Computed values

r²SCAN run on tetragonal Ir3MgLa2Sb4 (P-4m2, no. 115) finished: Sb 5s orbital occupancy per atom = 1.5, occupied Sb 5s band center relative to the Fermi level = -10.32 eV, Sb 5p orbital occupancy per atom = 3.5, occupied Sb 5p band center relative to the Fermi level = -3.99 eV
r²SCAN run on triclinic Nb3Ta10 (P-1, no. 2) finished: Ta 5d orbital occupancy per atom = 4.0, occupied Ta 5d band center relative to the Fermi level = -1.71 eV, Nb 4d orbital occupancy per atom = 4.4, occupied Nb 4d band center relative to the Fermi level = -1.66 eV